## cubic Y2O3, Cu-for-Y substitution (Cu_Y), charge 0, spin 1, on the Y site with 6 O at a mean 2.28 Å, about S6 symmetry, nucleus: Cu with 6 O at 2.13 Å, part of the defect and with the most spin
PBEsol on HSE06 geometries results
remark: transition-metal guests' couplings missed their lab check; much of the isotropic part may be the PAW potential's error; the orbital term is left out, and may be large
copper-63 isotropic hyperfine parameter: -187 MHz

## wurtzite ZnO (P63mc), Cu on Zn's site next to S on O's site, charge +2, spin 1/2, about C1 symmetry, nucleus: Cu with 2 O at 1.82 Å, 1 S at 2.18 Å and 2 Zn at 2.59 to 2.72 Å, part of the defect and with the most spin
HSE06 results
remark: transition-metal guests' couplings missed their lab check; much of the isotropic part may be the PAW potential's error; the orbital term is left out, and may be large
copper-63 isotropic hyperfine parameter: -95.8 MHz